First-principles data

Within GGA-PBEsol, the (100) surface of Nb7Ru (I4/mmm) (6.9 Å film) is found to have a specific surface energy of 2.6 J m⁻².

Within r2SCAN+rVV10, a neutral zinc vacancy (site 1 of 3) in Cd$_4$Zn$_3$Se$_2$Te$_5$ (R3m, #160) (42-atom simulation cell, with respect to the elemental phases) (remark: doubtful: it includes the strain energy of another functional's geometry) is found to have a formation enthalpy of 2.7 eV.

Ag2ClF2 (Fddd) was studied in GGA-PBEsol, where its wavenumber of the lowest-lying optical phonon at the Brillouin zone centre (negative if imaginary) equals -31.53 cm⁻¹.

In2CuCl2Br2 (I4/mmm) was studied in GGA-PBEsol, where its average volume per atom equals 25 Å3/atom.